{"formula": "Co2PtIrSi4", "sg": "Pm", "xc": "PBEsol", "average volume per atom [Å³ per atom]": 12.9}